compound  symmetry  system  method  remark  result
NiAl (nickel monoaluminide)  Pm-3m  suspended (111)-oriented film, 1.07 nm in thickness,, 13-atomic-layer slab, Al termination on both surfaces, ordered H overlayer adsorbed on the upper one at a coverage of 7.1 atoms/nm², 300 K, current ∥ [10-1]  DFT (r2SCAN)  not checked against measurements  ballistic electrical conductance per unit width with a rigid -0.2 eV shift of the Fermi level 8.79 G₀/nm; ballistic electrical conductance per unit width with a rigid -0.1 eV shift of the Fermi level 9.52 G₀/nm; ballistic electrical conductance per unit width with a rigid +0.1 eV shift of the Fermi level 10.0 G₀/nm; ballistic electrical conductance per unit width with a rigid +0.2 eV shift of the Fermi level 9.53 G₀/nm
wurtzite AlN co-doped with Zn (6.25% of cation sites) and W (2.08% of cation sites)  -  zero stress, one Al44Zn3WN48 special quasirandom structure (SQS)  r2SCAN+rVV10  -  open-circuit longitudinal sound velocity along the c axis 10.13 km s⁻¹
the first intermediate in the aqueous cleavage of the Si-O bond of SiF3-OSi(CH3)3 (a cluster model of a silylated oxide or low-k film) by HF with H3O⁺  -  3 further explicit waters, etchant at 1 mol/L, its parts already together, associative path; at this point: adduct  B3LYP-D4/C-PCM  -  d(Si–O) for the bond to the leaving group 1.662 Å
splitting of surface-bound MoNCl2 into surface-bound MoCl2 and one nitrogen adatom on the (001) face of beta-Mo2N terminated by molybdenum and nitrogen  -  -  harmonic transition-state theory on optB88-vdW//rev-vdW-DF2  the same calculation in rev-vdW-DF2 missed its lab check on barriers; the saddle has no imaginary mode on a rigid slab; an earlier saddle may be higher  log10 of the forward rate constant in s⁻¹ at 200 °C 0.6; log10 of the forward rate constant in s⁻¹ at 300 °C 2.8; log10 of the forward rate constant in s⁻¹ at 400 °C 4.4; base-10 logarithm of the per-site reverse rate constant in s⁻¹ at 300 °C and unit coverages 1.6